Calculated properties

compound & symmetry & functional & formation energy [eV per atom] \\
\hline
Lu2CoAl2 & Immm & DFT (PBE) & -0.35 \\
LiScZn2Ge2 & P-3m1 & DFT (r2SCAN) & -0.45 \\
LiMgF3 & R3c & r2SCAN0 & -3.65 \\
Mn3Cr2S6 & P-31m & r2SCAN+rVV10 & -1.03 \\
Cu3Fe5S8 & Pmc2_1 & DFT (r2SCAN) & -0.55 \\
chalcopyrite CuBSe2 & I-42d & r2SCAN+rVV10 & -0.19 \\
Ba3BiAs & R3c & DFT (r2SCAN) & -1.22 \\
Sr3N2Te & Pnma & hybrid DFT (HSE06) & -0.93 \\